Task: estimate the DFT-r2SCAN result for AlAgO2 in C2/m.
Answer: B0 73 GPa

Task: estimate the r2SCAN+U result for NiO2H in Cm.
Answer: B0 111 GPa

Q: What does DFT-r2SCAN give for Ga8Co2Mn in Cmmm?
A: The B0 is 91 GPa.

Task: estimate the DFT-r2SCAN result for Ge2V3S6 in R-3.
Answer: B0 62 GPa

Task: estimate the DFT-r2SCAN result for CuLi2AsS4 in I-4.
Answer: B0 45 GPa

Q: What does DFT-r2SCAN give for Pd5Ni in P-6m2?
A: The B0 is 179 GPa.

Task: estimate the r2SCAN+U result for Fe6AlTi4O20As in C2.
Answer: B0 122 GPa

Q: What does DFT-PBEsol give for YHfRuO6 in P-31c?
A: The B0 is 158 GPa.

Q: What does DFT-r2SCAN give for ZnBe12Ba in Fm-3c?
A: The B0 is 90 GPa.

Q: What does DFT-r2SCAN give for ScRhIr5SnB in Imm2?
A: The B0 is 265 GPa.

Q: What does r2SCAN+U give for WCoYNaO6 in P2_1?
A: The B0 is 145 GPa.

Q: What does DFT-r2SCAN give for Mo2MgO7 in P-1?
A: The B0 is 58 GPa.

Task: estimate the r2SCAN+U result for Sc4FeSbO10 in Pm.
Answer: B0 174 GPa

Task: estimate the r2SCAN+rVV10 result for Fe2CuGeC2O4F12 in Pmna.
Answer: B0 58 GPa

Task: estimate the DFT-r2SCAN result for ClF6 in Im-3m.
Answer: B0 13 GPa

As measured, CoSi2 (Fm-3m) has a bulk modulus of 158 GPa (298 K, 660 Å film on Si(100), from fitted C11 and C12, Brillouin scattering).
Q: What does DFT-PBEsol give for CaF2-type CoSi2?
A: The B0 is 196 GPa.